Computed values

When NaHS (Cmme) is calculated with HSE06+D3(BJ), the calculated band gap Eg is 4.3 eV.
We ran revTPSS on Al₂Cr₅Ti (No. 115) and found that its density of electronic states g(E) within roughly 0.2 eV on either side of the Fermi level is 0.746 states/eV per atom.
We ran vdW-DF2 on ZrAl3-type Pd3In (I4/mmm) (-1% biaxial strain in the (001) plane) and found that its calculated band gap Eg is 0.0 eV.
When AgAlSe₂SiTe₂ (No. 1) is calculated with r²SCAN, the V/N is 28 A^3/atom.
We ran GGA-PBEsol on NO₂SrTa (No. 46) (-4.5% equibiaxial strain in (001), other strain components zero) and found that its strain energy is 93.57 meV per atom and its average in-plane stress (σxx + σyy)/2 (tensile > 0) is -27.85 GPa.
We ran r²SCAN on BFe₅Ge₂ (No. 140) and found that its density of electronic states g(E) within roughly 0.4 eV on either side of the Fermi level is 0.618 states/eV per atom, its electron spin polarization in an energy window around EF is -50.54 % and its highest spin moment of any atom is 2.461 μB.
We ran LDA on BiOSc₃ (No. 221) (same cell size and shape as Sc₃InO) and found that its density of electronic states g(E) within roughly 0.2 eV on either side of the Fermi level is 1.059 states/eV per atom.
We ran MACE-MPA-0 (machine-learned potential) on ZrCoNi6 (P4/mmm) and found that its E_form is -0.1 eV atom⁻¹.
We ran HSE on Ag₂BiK₃NaSb (No. 1) and found that its energy relative to the Pm ordering with 48% unlike pairs is 0.452 meV per atom.
We ran EAM (force field) on Pt₈TaZr (No. 65) and found that its G_VRH is 25.49 GPa, its polycrystalline Young's modulus (Hill) is 73.14 GPa, its ν_VRH is 0.435, its polycrystalline longitudinal elastic wave velocity vl is 3.430 km s⁻¹, its polycrystalline transverse sound velocity is 1.165 km s⁻¹ and its elastic Debye temperature θD is 155.9 K.
We ran r²SCAN+rVV10 on I₃OW (No. 12) and found that its E_form is -1.0 eV atom⁻¹.
When AsB₂KO₆ (No. 148) (same cell size and shape as KB₂SbO₆) is calculated with HSE, the average nearest-neighbour interatomic distance is 1.589 angstrom and the average distance from the As site to its 6 nearest neighbors is 1.851 angstrom.